Calculated properties

trigonal In₇Sn₂ (space group P3̄1m) by r2SCAN meta-GGA -> N(E) within ~0.2 eV of E_F 0.535 states/eV per atom
MgZnPt6 (space group Fm-3m), -2.4% biaxial strain in the (111) plane by AM05 -> N(E) within ~0.2 eV of E_F 0.859 states/eV per atom
trigonal Co₄In₃Ni₃ (space group P3m1), cell parameters taken from Co₄Pd₃Ni₃ by r2SCAN meta-GGA -> N(E) within ~0.2 eV of E_F 0.756 states/eV per atom, spin polarisation near the Fermi level -59.92 %, largest local magnetic moment (spin contribution) 1.968 μB
hexagonal Fe₃C (space group P6₃22) by MS0 -> N(E) within ~0.2 eV of E_F 0.522 states/eV per atom, spin polarisation near the Fermi level -17.03 %, largest local magnetic moment (spin contribution) 2.198 μB
BaYGe2 (space group Cmcm) by HSE06 hybrid DFT -> N(E) within ~0.2 eV of E_F 0.604 states/eV per atom
tetragonal La₄GeTeSe₂ (space group I4/mmm), cell parameters taken from La₄SnTeSe₂ by HSE06 hybrid DFT -> N(E) within ~0.2 eV of E_F 0.329 states/eV per atom
orthorhombic SnS (space group Imm2) by rev-vdW-DF2 -> N(E) within ~0.2 eV of E_F 0.040 states/eV per atom
monoclinic OsRuRh₈ (space group P2/m) by DFT-LDA -> N(E) within ~0.2 eV of E_F 1.171 states/eV per atom
orthorhombic Sn₃SiC (space group Ima2) by r2SCAN meta-GGA -> N(E) within ~0.2 eV of E_F 0.331 states/eV per atom
FeCu3 (space group I4/mmm) by r2SCAN meta-GGA -> N(E) within ~0.2 eV of E_F 0.508 states/eV per atom, average electron speed at the Fermi level 4.761 10⁵ m/s, spin polarisation near the Fermi level -46.41 %, VRH shear modulus G 51.43 GPa, modulus of elasticity (Hill average) 139.1 GPa, elastic constant C11 197.7 GPa
hexagonal Hf₃PdCoAuAl₃ (space group P6̄) by LAK -> N(E) within ~0.2 eV of E_F 0.313 states/eV per atom
tetragonal Os₄Ni₅ (space group I4/mmm) by AM05 -> N(E) within ~0.2 eV of E_F 1.229 states/eV per atom